Crystal, Space group, Method, net magnetization [μB/atom]
Gd2Ni2O5, P4/mmm, r2SCAN+U, 0.00